Simulation summary

hybrid DFT (HSE06) gives Si on Zn's site next to a vacancy of Zn in wurtzite ZnO [P63mc] (charge +1, spin 1/2, about C1 symmetry, nucleus: Zn with 4 O at 1.94 to 2.00 Å, 2.0 Å from the atom with the most spin, the higher in isotropic coupling's size of 2 such) (remark: the isotropic part lacks core polarization) an isotropic hyperfine coupling constant of ⁶⁷Zn of -19.2 MHz and an axial hyperfine parameter b(⁶⁷Zn) (where A∥ = a + 2b) of -1.83 MHz. r²SCAN on HSE06 geometries predicts that Zn on Ga's site next to Zn on Ga's site in InGaZnO4 [P2/m] (Ga and Zn ordered in rows, charge -1, spin 1/2, about Cs symmetry, nucleus: Zn with 4 O at 1.96 to 2.04 Å, part of the defect, 2.04 Å from the atom with the most spin, mean of 2 alike) (remark: the isotropic part lacks core polarization) has an isotropic hyperfine coupling constant of ⁶⁷Zn of -13.0 MHz and an axial hyperfine parameter b(⁶⁷Zn) (where A∥ = a + 2b) of -0.90 MHz.